When CaZnBeN2 (P3m1) is calculated with DFT-r2SCAN, the crystal density is 4.32 g/cc and the E_coh is 4.10 eV atom⁻¹.